First-principles data

When a free-standing 3.1 nm thick (111) film of Cu in Fm-3m (15 atomic layers, with 9 F atoms/nm² adsorbed in an ordered layer on the top face, 300 K, current along [10-1]) is calculated with PBEsol on rescaled r²SCAN geometries (remark: not checked against measurements), the ballistic conductance per width is 36.2 G₀/nm, the ballistic conductance per cross-sectional area is 0.908 ×10¹⁵ S/m², the ratio to the bulk's ballistic conductance per area is 0.768, the ratio to the bulk's conductivity (at the same constant relaxation time) is 0.619 and the ratio to the clean film's ballistic conductance (along the same crystal direction) is 0.773. We ran r²SCAN + Landauer transport on interstitial H at the Σ5 (310)[001] symmetric tilt grain boundary in CsCl-type NiAl (3.86 solute atoms per nm²) (remark: this method missed its lab check on pure metals' clean boundaries) and found that its specific resistance added to the clean boundary's is 0.111 fΩ m², its specific resistance is 0.685 fΩ m², its mean electron reflection probability is 40.7 % and its Landauer conductance per area is 0.5937 ×10¹⁵ S/m². When the reaction O-H* + GeH4 → O-GeH3* + H2 on dried amorphous SiO2, with strained, exposed Si and 1.4 free OH per nm² (1.45 nm² cell, gas at 10 Pa) is calculated with transition-state theory on HSE06-D3(BJ)//r²SCAN+rVV10 (remark: r2SCAN+rVV10 missed its lab check on sticking probabilities; one patch of a glass that a learned potential made; the slab has a lower form; with estimated vibrations), the log10 of the rate constant of the reaction from the adsorbed state in s⁻¹ (250 °C) is -7.6. We ran HSE06 + Boltzmann transport with a constant relaxation time on Ba<sub>3</sub>Al<sub>2</sub>Sn<sub>2</sub> in Immm (r²SCAN geometry, a < b < c setting) (remark: the same calculation in r2SCAN missed its lab check on Hall coefficients for a constant mean free path; the mean Hall coefficient's sign depends on the scattering that is assumed; so anisotropic that a polycrystal's value can lie far from the mean) and found that its ordinary weak-field Hall coefficient at 295 K (negative if electron-like) (field along a) is 25.5 ×10⁻¹⁰ m³/C, its ordinary weak-field Hall coefficient at 295 K (negative if electron-like) (field along b) is -13.7 ×10⁻¹⁰ m³/C, its ordinary weak-field Hall coefficient at 295 K (negative if electron-like) (field along c) is 7.45 ×10⁻¹⁰ m³/C and its ordinary weak-field Hall coefficient at 295 K (negative if electron-like) (averaged over directions) is 6.40 ×10⁻¹⁰ m³/C. When the fluorite CoSi<sub>2</sub> Σ11 (113)[1-10] symmetric tilt boundary with Ag replacing Si (areal solute density 2.13 atoms/nm²) is calculated with PBEsol + Landauer transport (remark: the same calculation in r2SCAN missed its lab check on pure metals' clean boundaries; may not be converged), the specific resistance added to the clean boundary's is -0.11 fΩ m², the specific resistance is 1.77 fΩ m², the mean electron reflection probability is 58.8 % and the Landauer conductance per area is 0.3333 ×10¹⁵ S/m². When SiF* + H* → HF* + Si* on the silicon-terminated (10-12) surface of NbSi<sub>2</sub> is calculated with harmonic transition-state theory on r²SCAN+rVV10//rev-vdW-DF2 (remark: the same calculation in rev-vdW-DF2 missed its lab check on barriers), the log10 of the forward rate constant in s⁻¹ (200 °C, per site at unit coverages) is -12.6, the log10 of the forward rate constant in s⁻¹ (300 °C, per site at unit coverages) is -8.1, the log10 of the forward rate constant in s⁻¹ (400 °C, per site at unit coverages) is -5.0 and the log10 of the backward rate constant in s⁻¹ (300 °C, per site at unit coverages) is 8.2. When the gas-phase dissociative ionization e⁻ + AlH(NEtMe) → AlH⁺ + NEtMe + 2 e⁻ is calculated with CCSD(T)//ωB97X-D3(BJ) (remark: not checked against measurements), the thermochemical threshold energy at 0 K is 10.75 eV. When the C<sub>Al</sub> defect in wurtzite AlN in P6<sub>3</sub>mc (charge 0, spin 1/2, about Cs symmetry, nucleus: Al with 4 N at 1.85 to 1.99 Å, 3.06 Å from the atom with the most spin, mean of 2 alike) is calculated with DD-PBE0 on HSE06 geometries (remark: the isotropic part lacks core polarization), the isotropic ²⁷Al hyperfine coupling a is 14.9 MHz and the axial ²⁷Al hyperfine coupling b (A∥ = a + 2b) is 1.43 MHz.